At the r2SCAN meta-GGA level, the (10-11) facet of Hf3N2 (R-3c, No. 167) (thickness t = 9.1 Å) shows a surface energy of 2.48 J/m2. According to HISS, a Sn-for-Al substitution in Al2NiO4 (Fd-3m, No. 227) (1 out of 16) has a net spin moment of the cell of 15 μB and a largest spin moment on one atom of 1.713 μB. At the GW (G0W0 from r2SCAN) level, ScAuO3 (Cmmm) shows a theoretical widest gap near the Fermi level of 2.367 eV and a theoretical gap between filled and empty levels of 2.367 eV. At the r2SCAN meta-GGA level, a (110) film of Sn3AsTe2 (about 12 Å thick, orientation given in the ordered crystal's axes, with titanium in place of the outermost tin) shows a work function of 4.11 eV. At the r2SCAN meta-GGA level, the (10-11) surface of Co4Cu (R-3m) (6.4 Å film) shows a surface energy of 2.46 J/m2. According to PET-OMat-S (machine-learned potential), MgCd3Zn2S6 (Cm) has a volume of 23.6 Å³/atom. At the r2SCAN meta-GGA level, Zr4IrPt7Ag4 (C2/m) (close pair) shows a shortest distance between the two Ir atoms of 2.936 Å. According to DFT (PBEsol), the (1 0 0) facet of SnZn2Ag2 (P4/mbm, No. 127) (thickness t = 11.8 Å) has a theoretical band gap of 0.00 eV.